Calculated properties

Calculations on intermetallic CoAg₄Cu₅ (P3m1) with EAM (force field) yield a volume of 14.3 Å^3/atom.
With PET-OMat-S (machine-learned potential), we obtain for SrFeAl2 (P21/m) a volume of 21.4 Å^3/atom.
With GGA-PBEsol, we obtain for intermetallic Y₂ZrIr₃ (P4/mmm) a volume of 18.8 Å^3/atom.
With GGA-PBEsol, we obtain for intermetallic Mo₄Cu₃ (Fmmm) a volume of 13.7 Å^3/atom.